We ran r²SCAN on SnCu6Y12 (Im-3) and found that its unscreened Drude plasma energy is 1.64 eV, its first (lowest) plasmon energy is 12.44 eV, its solar absorptance α_s (opaque) is 45 %, its daylight transmission at 10 nm thickness is 28 % and its average interband dielectric loss factor ε″ over the 800–2500 nm band is 36. When Cr4V3Nb (P4/mmm) is calculated with r²SCAN, the average QTAIM charge of Nb is 0.19 e, the average QTAIM charge of V is 0.47 e and the average QTAIM charge of Cr is -0.40 e.